Within WC, Sr3CaO4 in Cmmm is found to have an enthalpy of formation of -3.02 eV per atom. YSc4N5 in I4/m was studied in PET-MAD-S 1.6 (machine-learned potential), where its enthalpy of formation equals -2.14 eV per atom. Within rMS-RPBEl, Y2Sn3 in Cmcm (remark: doubtful: it includes the strain energy of another functional's geometry) is found to have an enthalpy of formation of -0.58 eV per atom. Hf2TaW6 in C2/m was studied in PET-OMat-S (machine-learned potential), where its enthalpy of formation equals 0.03 eV per atom. Ni6NAsBi2 in Fm-3m was studied in MACE-MPA-0 (machine-learned potential), where its enthalpy of formation equals 0.01 eV per atom. Within WC, AgVS2 in P63/mmc (remark: doubtful: it includes the strain energy of another functional's geometry) is found to have an enthalpy of formation of -0.68 eV per atom. Hg3ZnS2Se2 in Cmm2 was studied in DFT-LDA (remark: doubtful: it includes the strain energy of another functional's geometry), where its enthalpy of formation equals -0.37 eV per atom. Within DFT (PBEsol), YScCu2Te4 in P2/m is found to have an enthalpy of formation of -0.83 eV per atom. Within PET-OMat-S (machine-learned potential), stannite-type CZTSe is found to have an enthalpy of formation of -0.39 eV per atom. When Cu2ZnSnSe4 (I-4) is measured, the formation enthalpy is -391.91 kJ/mol (298 K, calorimetry from elements). Within rMS-RPBEl, CuNi5Sb2 in I4/mmm (remark: doubtful: it includes the strain energy of another functional's geometry) is found to have an enthalpy of formation of -0.12 eV per atom. Ta2MoSe2Te4 in P3m1 was studied in vdW-DF-C09 (remark: doubtful: it includes the strain energy of another functional's geometry), where its enthalpy of formation equals -0.34 eV per atom. ZnAu5P in P4/mmm was studied in PET-OMat-S (machine-learned potential), where its enthalpy of formation equals 0.01 eV per atom.